Computed values

Crystal & Space group & Theory & Remark & ΔE$_{f}$ [eV/atom] \\
\hline
ScZrNi$_{2}$ & Fm-3m & DFT-HSE06 & doubtful: it includes the strain energy of another functional's geometry & -0.42 \\
YZrAs & I4/mmm & r2SCAN+D3(BJ) & - & -1.19 \\
NbPdGa & I4mm & DFT-HSE06 & doubtful: it includes the strain energy of another functional's geometry & -0.58 \\
Cu$_{2}$InAlTe$_{4}$ & I-42m & DFT-HSE06 & - & -0.47 \\
Cs$_{2}$InCl$_{5}$ & I4mm & WC & doubtful: it includes the strain energy of another functional's geometry & -1.65 \\
Pt$_{2}$NiGe$_{4}$ & R-3m & MACE-MPA-0 (machine-learned potential) & - & -0.34 \\
MgAlInSnO$_{6}$ & R3 & OFR2 & - & -2.26 \\
NbSeSI2 & P-1 & rVV10 & - & -0.83 \\
Sn2S2SeTe & Pm & PBEsol+D3(BJ) & doubtful: it includes the strain energy of another functional's geometry & -0.36 \\
HfVSn$_{2}$O$_{8}$ & Immm & r2SCAN+rVV10 & - & -2.55 \\
Ru$_{2}$IrRhCo$_{3}$ & Pm & PET-OMat-S (machine-learned potential) & - & 0.10 \\
PtTa$_{2}$Se$_{6}$ & C2/m & optB88-vdW & doubtful: it includes the strain energy of another functional's geometry & -0.68 \\